DFT results

BaSr2Hf3O9 (P4/mmm) by DFT-r2SCAN (remark: doubtful) → directionally averaged hole effective mass (harmonic mean) 1.369 m₀
Pd3Se2 (R32) by WC → formation enthalpy -0.2 eV atom⁻¹
InCu2PSe4 (I-42m) by r²SCAN+D4+SOC → formation enthalpy -0.2 eV atom⁻¹
ordered In0.75Ga0.25Sb (P-4m2) by DFT (LDA) → frequency of the lowest Γ-point optical mode (negative values denote imaginary frequencies) 35.60 cm^-1